Simulation summary

According to r²SCAN+rVV10, NdI2Br (C2/m) has an electron effective mass m* of 1.10 mₑ.

According to r²SCAN+rVV10, C16H12N8PdPtS4 (C2/m) has an electron effective mass m* of 7.60 mₑ.